Simulation summary

We ran r²SCAN+rVV10 on (Ca, F)-codoped TiO2 in the α-PbO2 structure (1 Ca_Ti + 2 F_O in 16 f.u.) (most stable configuration found, fully relaxed cell, C2 symmetry) (remark: not checked against measurements; the α-PbO2-type cell's phonons weren't tested) and found that its average length of the bonds to titanium is 1.938 Å, its effective co-ordination number of titanium is 5.4, its average length of the bonds to calcium is 2.190 Å and its effective co-ordination number of calcium is 5.8.
When a Zn atom (bonded to 4 O at 1.90 to 2.04 Å) in amorphous In-Ga-Zn oxide (In:Ga:Zn = 2:1:1) (defect-free, quenched sample 2) is calculated with HSE06 on r²SCAN geometries (remark: such values missed their lab check; a learned potential made the glass), the C_Q(⁶⁷Zn) is 18.7 MHz.
We ran DFT (PBEsol) on HfO2:Ce (Pca2₁, Ce on 6.25% of cation sites) ((111) film with ε_xx = ε_yy = +3% in the film plane, one Hf30Ce2O64 SQS supercell, homogeneous reversal via space group Pbcm, O atoms traversing the cation planes) (remark: the same calculation in r2SCAN+rVV10 missed its lab check; real films switch at far lower fields) and found that its ideal coercive field from the steepest point of the switching energy profile, forward is 18.8 MV/cm and its E_c (intrinsic, max. path slope, backward) is 18.6 MV/cm.
When L12 Pt3In (space group Pm-3m, #221) (r2SCAN lattice parameters and atomic positions) is calculated with r²SCAN+SOC + Boltzmann transport with a constant mean free path (remark: not checked against measurements), the three-axis average of the transverse orbital MR at a field-mean free path product of 100 T nm is 0.64 %, the three-axis average of the transverse orbital MR at a field-mean free path product of 1000 T nm is 27 %, the relative resistivity change from orbital motion in a longitudinal magnetic field, averaged over three axes at Bℓ = 100 T nm is 0.33 % and the relative resistivity change from orbital motion in a longitudinal magnetic field, averaged over three axes at Bℓ = 1000 T nm is 16 %.
When fluorine adatom layer on the silicon-terminated Mo5Si3(110) surface (1.01 nm² of surface per periodic cell) is calculated with r²SCAN+rVV10//rev-vdW-DF2 (remark: not checked against measurements; the surface itself rearranges; at best metastable in rev-vdW-DF2), the average formation energy per adsorbed species at 15.9 per square nanometre, relative to F2 in the gas phase is -3.76 eV.
When the intermediate in the aqueous oxidation of the Si-Si bond of Si(SiH3)F2-SiH3 (a cluster model of silicon) by peracetic acid (3 further explicit waters, etchant at 1 mol/L, multistep oxidation; at this point: adduct) is calculated with B3LYP-D4/C-PCM, the Si-Si bond distance (bond to the leaving group) is 2.365 Å, the interatomic distance between Si and O in the new bond is 1.878 Å and the angle subtended at the central atom by the added group and the leaving group is 85 degrees.
When the etch step (*N)3Si(NH2) + HF(g) + H2O(g) → (*N)3SiF + H2O(g) + NH3(g) (HF replacing NH2, with H2O as the proton's relay) on amorphous Si3N4 substrate covered with NH2 at 4.3 per nm² and NH at 4.3 per nm² (Si site with initial Si-N bond lengths of 1.72, 1.75, 1.77 and 1.77 Å, cleavage of the 1.72 Å bond, 1.16 nm² surface cell) is calculated with r²SCAN+rVV10 (remark: one patch of a glass that a learned potential made; one site of one small amorphous model; the saddle covers only a later part of the step; the surface is metastable, as it has a lower form; so low a frequency is only rough), the lower limit of the transition-state imaginary vibrational frequency is 177 1/cm.
We ran DFT (r2SCAN) on Ag at the bcc Mo Σ17 (530)[001] symmetric tilt grain boundary (one Mo atom replaced by solute per 0.87 nm² of GB, 2.6 Å from the boundary plane) (remark: this method missed its lab check) and found that its segregation energy relative to a substitutional site in bulk Mo (negative = favorable segregation) is -0.08 eV.